Zr2CoZn (#123), neutral Co vacancy (VCo), 32 atoms/cell
functional: r2SCAN meta-GGA
mean density of states in a window of roughly ±0.4 eV centred on E_F: 0.717 states/eV per atom
degree of spin polarisation around E_F: 5.71 %
M_tot per cell: 0.981 μ_B
maximum local spin moment: 1.604 μ_B